Computed values

Q: What does rev-vdW-DF2//r2SCAN+rVV10 give for the reaction Sr(OCH3)* + F* → Sr vacancy + SrF(OCH3)(g) at a top Sr atom (originally bonded to 7 F) on SrF2(111) (1.29 nm² cell) (remark: not checked against measurements)?
A: The energy change on desorption of the etch product is 6.07 eV.

Q: What does ωB97M-V//r2SCAN+rVV10 give for the reaction Al(hfac)3* + 3 H* (on O) → Al vacancy holding 3 H + Al(hfac)3(g) at a top Al atom (originally bonded to 3 O) on clean surface of amorphous Al$_{2}$O$_{3}$ (periodic surface cell, 1.11 nm² in area) (remark: not checked against measurements; a state may be metastable; crowded by its periodic images; one patch of a glass that a learned potential made)?
A: The energy change on desorption of the etch product is 2.35 eV.